Calculated properties

Pb10TeSSe8 [P-1] / DFT-HSE06 / mass density: 8.037 g cm⁻³ / mean nearest-neighbour (NN) spacing: 3.049 Å / cell length a: 7.576 Å / lattice constant b: 8.747 Å / c-axis lattice parameter: 9.781 Å / avg. distance from S to its 6 NNs: 3.034 Å
Rh3IrRu2Zr2 [Fmmm] / DFT-r2SCAN / mass density: 12.03 g cm⁻³ / mean nearest-neighbour (NN) spacing: 2.776 Å / cell length a: 7.841 Å / lattice constant b: 7.861 Å / c-axis lattice parameter: 7.936 Å / avg. distance from Ir to its 12 NNs: 2.786 Å
Al4AgMgBa2 [C2/m] / DFT-r2SCAN / mass density: 3.748 g cm⁻³ / mean nearest-neighbour (NN) spacing: 2.911 Å / cell length a: 12.78 Å / lattice constant b: 4.565 Å / c-axis lattice parameter: 8.017 Å / conventional unit cell angle β: 102.9 °
Cd5SeS2Te2 [Cm] / DFT-HSE06 / mass density: 5.347 g cm⁻³ / mean nearest-neighbour (NN) spacing: 2.629 Å / cell length a: 22.90 Å / lattice constant b: 4.386 Å / c-axis lattice parameter: 6.166 Å / conventional unit cell angle β: 105.6 °
Al5NiRu4 [C2/m] / DFT-r2SCAN / mass density: 7.654 g cm⁻³ / mean nearest-neighbour (NN) spacing: 2.534 Å / cell length a: 12.57 Å / lattice constant b: 4.188 Å / c-axis lattice parameter: 5.122 Å / conventional unit cell angle β: 105.9 °
Hf4SeS3Te4 [Cm] / r²SCAN+D3(BJ) / mass density: 7.168 g cm⁻³ / mean nearest-neighbour (NN) spacing: 2.656 Å / cell length a: 13.10 Å / lattice constant b: 7.572 Å / c-axis lattice parameter: 8.816 Å / conventional unit cell angle β: 132.2 °
PdRuNb6 [Pm-3] / DFT-PBEsol / mass density: 9.505 g cm⁻³ / mean nearest-neighbour (NN) spacing: 2.608 Å / cell length a: 5.113 Å / avg. distance from Nb to its 14 NNs: 2.971 Å
CrInSe3 [Cmc21] / r²SCAN+rVV10 / mass density: 5.629 g cm⁻³ / mean nearest-neighbour (NN) spacing: 2.562 Å / cell length a: 3.913 Å / lattice constant b: 18.94 Å / c-axis lattice parameter: 6.429 Å / avg. distance from In to its 4 NNs: 2.586 Å
RhSeSO8 [Cm] / rev-vdW-DF2 / mass density: 3.765 g cm⁻³ / mean nearest-neighbour (NN) spacing: 1.626 Å / cell length a: 9.004 Å / lattice constant b: 7.226 Å / c-axis lattice parameter: 4.696 Å / conventional unit cell angle β: 99.20 °
RuCo2NiPtAl5 [Amm2] / DFT-r2SCAN / mass density: 8.100 g cm⁻³ / mean nearest-neighbour (NN) spacing: 2.486 Å / cell length a: 3.040 Å / lattice constant b: 4.050 Å / c-axis lattice parameter: 20.23 Å / avg. distance from Ni to its 8 NNs: 2.554 Å
Zn2RhHf [Cmm2] / DFT-r2SCAN / mass density: 10.86 g cm⁻³ / mean nearest-neighbour (NN) spacing: 2.658 Å / avg. distance from Hf to its 14 NNs: 2.965 Å
AgZn2F5 [Cmcm] / DFT-HSE06 / mass density: 5.178 g cm⁻³ / mean nearest-neighbour (NN) spacing: 2.075 Å / cell length a: 3.961 Å / lattice constant b: 10.59 Å / c-axis lattice parameter: 10.20 Å / avg. distance from Zn to its 6 NNs: 2.054 Å
CuZn3Au12 [Im-3m] / DFT-r2SCAN / mass density: 16.44 g cm⁻³ / mean nearest-neighbour (NN) spacing: 2.855 Å / cell length a: 8.093 Å / avg. distance from Cu to its 12 NNs: 2.854 Å / avg. distance from Zn to its 12 NNs: 2.864 Å
In8HgCdSb8Se2 [Cm] / DFT-PBEsol / mass density: 5.844 g cm⁻³ / mean nearest-neighbour (NN) spacing: 2.756 Å / cell length a: 37.07 Å / conventional unit cell angle β: 94.50 ° / avg. distance from Cd to its 4 NNs: 2.756 Å / avg. distance from Hg to its 4 NNs: 2.795 Å
CaMgO2 [Pmmn] / DFT-PBEsol / mass density: 3.473 g cm⁻³ / mean nearest-neighbour (NN) spacing: 2.173 Å / cell length a: 3.147 Å / lattice constant b: 4.590 Å / c-axis lattice parameter: 6.381 Å / avg. distance from Ca to its 6 NNs: 2.327 Å
Ga5Al3P4As4 [P-1] / DFT-PBEsol / mass density: 5.053 g cm⁻³ / mean nearest-neighbour (NN) spacing: 2.539 Å / cell length a: 7.010 Å / lattice constant b: 7.136 Å / c-axis lattice parameter: 7.266 Å / avg. distance from Al to its 6 NNs: 2.585 Å